DFT results

CoCu4 (R-3m)
functional: PBEsol
lowest optical phonon at the zone centre (negative if imaginary): 72.84 cm⁻¹

CaZn2AlSi (I-4m2, no. 119)
functional: PBEsol
lowest optical phonon at the zone centre (negative if imaginary): 103.9 cm⁻¹

LaYInGa (P4mm, no. 99)
functional: PBEsol
lowest optical phonon at the zone centre (negative if imaginary): 81.64 cm⁻¹

YFeGe2 (R-3m, no. 166)
functional: MACE-MPA-0 (machine-learned potential)
remark: not the ground state
lowest optical phonon at the zone centre (negative if imaginary): 116.6 cm⁻¹

Sr2ZrSnO6 (P21/c, no. 14)
functional: rigid-ion Morse (force field)
lowest optical phonon at the zone centre (negative if imaginary): 82.96 cm⁻¹

TiCoAl4 (Amm2)
functional: EAM (force field)
lowest optical phonon at the zone centre (negative if imaginary): 149.1 cm⁻¹

NaLiZnTe2 (P3m1)
functional: PET-MAD-S 1.6 (machine-learned potential)
lowest optical phonon at the zone centre (negative if imaginary): 52.96 cm⁻¹

Sr2ZnPBi (P21/m)
functional: N12
lowest optical phonon at the zone centre (negative if imaginary): 33.98 cm⁻¹

GaB2P2Sb (P3m1, no. 156)
functional: PET-MAD-S 1.6 (machine-learned potential)
lowest optical phonon at the zone centre (negative if imaginary): 88.83 cm⁻¹

In2AlF6 (C2/m)
functional: PBEsol
lowest optical phonon at the zone centre (negative if imaginary): 71.75 cm⁻¹

MgScRhPd (F-43m)
functional: PBEsol
lowest optical phonon at the zone centre (negative if imaginary): 140.2 cm⁻¹

NbW4 (C2/m, no. 12)
functional: PET-OMat-S (machine-learned potential)
lowest optical phonon at the zone centre (negative if imaginary): 127.6 cm⁻¹